Simulation summary

| crystal | symmetry | case | method | result |
|---|---|---|---|---|
| Na$_{2}$PdSe$_{2}$ | Cmc2$_{1}$ | - | r2SCAN+rVV10 | E$_{f}$ -0.94 eV per atom |
| LiZn$_{8}$GaSe$_{9}$S | Pm | no spin | r2SCAN+rVV10 | E$_{f}$ -0.85 eV per atom |
| TlZn2Cl5 | Fd-3m | (310) surface | r2SCAN+rVV10 | surface energy σ 0.25 J/m^2 |
| ZnIn$_{2}$SnN$_{4}$(230) | Pmn2$_{1}$ | - | r2SCAN+rVV10 | surface energy σ 1.68 J/m^2 |